Pd4ZnGaP (space group P4/mmm) was studied in r2SCAN+D3(BJ), where its calculated band gap equals 0.00 eV. CsK2BiF6 (space group R3) was studied in CAM-B3LYP, where its calculated band gap equals 9.20 eV. Within DFT (PBEsol), cubic Co7Al (space group Fm-3m) (+0.75% uniaxial strain along [001]) is found to have a calculated band gap of 0.00 eV. orthorhombic V4NiGa (space group Cmmm) (on the lattice of V4AuGa) was studied in AM05, where its calculated band gap equals 0.00 eV.